First-principles data

When a (100)-oriented orthorhombic FeCoPt surface [Imm2] (5.3 Å film) is calculated with r²SCAN (remark: doubtful: it includes the strain energy of another functional's geometry), the surface energy γ is 2.06 J/m2.
We ran optPBE-vdW on a neutral S vacancy (site 1 of 3) in a sheet of Pt2S3Se (36-atom cell) and found that its calculated widest band gap in the vicinity of the Fermi level is 0.728 eV and its calculated electronic gap between occupied and empty levels is 0.728 eV.
We ran TASK on tetragonal Ti$_4$WRu$_3$ [P4/mmm] and found that its density of states within about 0.2 eV of the Fermi energy is 0.463 states/eV per atom.
When Ag substituting for Pd (next to 3 Co, 3 Ni and 6 Pd) in CoPd2Ni4 [R3m] (25% Ag) is calculated with PBEsol, the lattice parameter a is 2.581 angstrom, the length of lattice vector c is 43.39 angstrom, the mean dopant–neighbour distance over the 12 closest atoms is 2.647 angstrom and the relative change in mean atomic volume is 1.072 %.
When orthorhombic BaInGaO$_4$ [Imma] is calculated with MACE-MPA-0 (machine-learned potential), the Γ-point frequency of the computational cell's topmost phonon branch is 586.4 cm^-1.
When a 2D sheet of HfTi$_2$Te$_6$ is calculated with r²SCAN, the vacuum work function is 4.99 eV.
When neutral V$_{Y}$ in tetragonal YZr$_2$Zn [P4mm] (32-atom cell, from the pure elements) is calculated with HSE06 (remark: doubtful: it includes the strain energy of another functional's geometry), the formation energy E$_f$ is 1.38 eV.
When monoclinic ordered Cd$_{0.75}$Zn$_{0.25}$Se$_{0.75}$Te$_{0.25}$ [Cm] is calculated with HSE06, the E$_f$ is -0.72 eV/atom.
We ran optB88-vdW on a (010)-oriented monoclinic Y$_2$RhSn surface [P2$_1$/m] (3.9 Å film) and found that its vacuum work function is 3.79 eV.
We ran HSE06 on Si$_{Ge}$ in tetragonal BeHgGeSe$_4$ [I$\bar{4}$] (1 in 5) and found that its calculated widest band gap in the vicinity of the Fermi level is 1.822 eV and its calculated electronic gap between occupied and empty levels is 1.822 eV.
When a (110)-oriented orthorhombic BaSrCdPBi surface [Cmc2$_1$] (13.3 Å film) is calculated with SCAN, the CBM depth below vacuum is 2.13 eV.
When Mg2Al2Se3Te2 [P-3m1] is calculated with LDA, the hole effective mass (harmonic mean over directions) is 0.804 mₑ.